First-principles data

GaP, gallium-site hafnium (Hf(Ga)), charge +1, atom: P with 4 Ga at 2.36 Å, 4.5 Å from the defect | HSE06 ΔSCF on r2SCAN geometries (remark: such values missed their lab check, which had only other elements; one k-point can split like atoms by about 0.3 eV) | P 2p core-level shift (CLS) referenced to the ideal bulk crystal: 0.28 eV
Ge, gallium-phosphorus pair (Ga(Ge)–P(Ge)), at the measured lattice, charge 0, atom: P with 3 Ge at 2.40 Å and 1 Ga at 2.41 Å, part of the defect | PBEsol ΔSCF on r2SCAN geometries (remark: such values missed their lab check, which had only other elements; one k-point can split like atoms by about 0.3 eV; less sure, as charge may have moved towards the hole) | P 2p binding energy minus that of phosphorus substituting for germanium in charge state +1: -0.43 eV
4H-SiC in P6₃mc, hexagonal, magnesium-phosphorus pair (Mg(Si)–P(C)), 4H polytype, charge -1, on the C site with 4 Si at 1.89 Å and the Si site with 4 C at 1.88 to 1.89 Å, atom: P with 3 Si at 2.12 to 2.13 Å and 1 Mg at 2.32 Å, part of the defect | r2SCAN ΔSCF (remark: such values missed their lab check, which had only other elements) | P 2p binding energy minus that of phosphorus substituting for silicon in charge state +1: -4.59 eV | initial-state P 2p binding-energy shift with respect to the P_Si defect with charge +1: -4.53 eV | final-state relaxation contribution to the P 2p BE shift (reference: P on the Si sublattice at charge +1): -0.06 eV
GaN, beryllium-phosphorus pair (Be(Ga)–P(N)), charge -1, atom: P with 1 Be at 2.08 Å and 3 Ga at 2.20 to 2.21 Å, part of the defect | HSE06 ΔSCF on r2SCAN geometries (remark: such values missed their lab check, which had only other elements) | P 2p binding energy minus that of phosphorus substituting for gallium in charge state +2: -7.13 eV
zircon-type ZrSiO₄, phosphorus-hydrogen pair (P(Si)–Hᵢ), charge 0, atom: P with 1 H at 1.39 Å and 4 O at 1.61 to 1.67 Å, part of the defect | r2SCAN ΔSCF (remark: such values missed their lab check, which had only other elements) | P 2p binding energy minus that of phosphorus substituting for silicon in charge state +1: -1.38 eV | initial-state P 2p binding-energy shift with respect to the P_Si defect with charge +1: -0.99 eV | final-state relaxation contribution to the P 2p BE shift (reference: P on the Si sublattice at charge +1): -0.39 eV
hafnon (HfSiO₄), phosphorus-vacancy pair (P(Si)–V(O)), charge -1, atom: P with 2 O at 1.65 Å and 1 Si at 2.36 Å, part of the defect | HSE06 ΔSCF on r2SCAN geometries (remark: such values missed their lab check, which had only other elements) | P 2p binding energy minus that of phosphorus substituting for silicon in charge state +1: -4.57 eV
InP, carbon-phosphorus pair (C(P)–P(In)), charge +1, atom: P with 1 C at 1.78 Å and 3 P at 2.30 Å, part of the defect | r2SCAN ΔSCF (remark: such values missed their lab check, which had only other elements; one k-point can split like atoms by about 0.3 eV) | P 2p core-level shift (CLS) referenced to the ideal bulk crystal: 3.41 eV | P 2p BE shift due to initial-state effects, relative to the perfect lattice: 3.20 eV | final-state contribution to the P 2p core-level shift relative to the perfect crystal: 0.21 eV